[r2SCAN+rVV10] BiSbSeTe₂ [R3m], freestanding sheet, 1 layer: hole conductivity effective mass (directional harmonic mean) = 0.533 m_e
[PET-OMat-S (machine-learned potential)] Fe₃RuZn₂Ge₂ [I4mm]: atomic volume = 13 Å^3/atom
[DFT (PBEsol)] Ba₂OS [R-3m], neutral missing Ba atom (VBa), 28-atom cell, from the pure elements: energy of formation = 6.3 eV
[DFT-LDA] TiHf₂NbO₈ [C2/m], F replacing O (FO) (next to 2 Hf and 1 Nb), 3.12% F (remark: doubtful): N(E) within ~0.4 eV of E_F = 0.401 states/eV per atom
[PBE+D3(BJ)] HfSeS [Cm], freestanding sheet, 2 layers: ionization energy = 5.8 eV
[MS2] CdI2-type tin diselenide, freestanding sheet, 4 layers: ionization energy = 6.2 eV
[PET-OMAD-S (machine-learned potential)] LiCuIn₂Se₄ [I-4], neutral antisite Cu on the Li sublattice (CuLi), 32-atom cell, from the pure elements: energy of formation = 1.7 eV
[PBE+D3(BJ)] arsenic triselenide [C2/m]: calculated minimum direct band gap = 0.634 eV; vs expt.: As2Se3 (phase not stated): smallest direct gap = 2.0 eV (single crystal, 300 K, optical absorption)